Simulation summary

When the reaction CH3OH* → CH3* + OH* on Ru(0001) precovered with 5.9 CH3 per nm² (1.02 nm² cell) is calculated with r2SCAN+rVV10//rev-vdW-DF2 (remark: the same calculation in rev-vdW-DF2 missed its lab check on clean surfaces' barriers), the forward activation barrier from the adsorbed reactant is 1.66 eV, the transition-state energy relative to the separately adsorbed products is 2.37 eV, the apparent activation barrier, referenced to the gas-phase reactant is 1.09 eV and the ΔE_a,app (covered − clean), with gas-phase reference states is 0.18 eV.

We ran RPBE//rev-vdW-DF2 on the reaction Ir(acac)(CO)2* → Ir(acac)(CO)* + CO* on Ir(111) precovered with 5.6 CO per nm² (1.61 nm² cell, acac: acetylacetonate) (remark: the reactant is unbound in this method, so this means little) and found that its forward activation barrier from the adsorbed reactant is 0.62 eV.

When the reaction MoO2(acac)2* → MoO2(acac)* + acac* on Mo(110) precovered with 1.1 acac per nm² (1.75 nm² cell, acac: acetylacetonate) is calculated with RPBE//rev-vdW-DF2 (remark: the program warned about an electronic state; the barrier may be far too high, as the path may not begin at the reactant's lowest pose; the search may have missed a lower arrangement of the layer), the forward activation barrier from the adsorbed reactant is 0.37 eV.

When the reaction HfHCpCl2* → HfHCl2* + (Cp)* on Hf/N-terminated HfN(100) is calculated with optB88-vdW//rev-vdW-DF2 (remark: the same calculation in rev-vdW-DF2 missed its lab check; DFT didn't follow the whole path), the forward activation barrier from the adsorbed reactant is 1.39 eV.

We ran r2SCAN+rVV10//rev-vdW-DF2 on the reaction Ru(acac)2* → Ru(CH3C(O)CHC(CH2)O)(acac)* + H* on Al/Ru-terminated RuAl(110) (acac: acetylacetonate) (remark: the same calculation in rev-vdW-DF2 missed its lab check; the slab's lower magnetic state isn't used) and found that its forward activation barrier from the adsorbed reactant is 0.60 eV.

We ran RPBE//rev-vdW-DF2 on the loss of one H atom from adsorbed BH₃ to the Rh(111) surface, leaving BH₂* and H*, at a fluorine precoverage of 11.9 atoms per nm² (1.01 nm² cell) and found that its forward activation barrier from the adsorbed reactant is 0.36 eV, its transition-state energy relative to the separately adsorbed products is 0.10 eV and its ΔE_a,app (covered − clean), with gas-phase reference states is 2.27 eV.

When the reaction Cu(cyclo[CCH2CH2CHCHCH2CH2CH])(hfac)* → Cu(hfac)* + cyclo[CCH2CH2CHCHCH2CH2CH]* on Al/Cu-terminated θ-CuAl2(101) (hfac: hexafluoroacetylacetonate) is calculated with optB88-vdW//rev-vdW-DF2 (remark: the same calculation in rev-vdW-DF2 missed its lab check; the saddle has no imaginary mode on a rigid slab; the barrier may be too low, as DFT didn't follow the whole path), the forward activation barrier from the adsorbed reactant is 0.34 eV.

We ran rev-vdW-DF2 on the elementary step *SiF₂N(CH₃)₂ → *SiFN(CH₃)₂ + *F on the Ni/Si-terminated (010) facet of NiSi in the cell setting with b < a < c (remark: this method missed its lab check) and found that its forward activation barrier from the adsorbed reactant is 0.49 eV.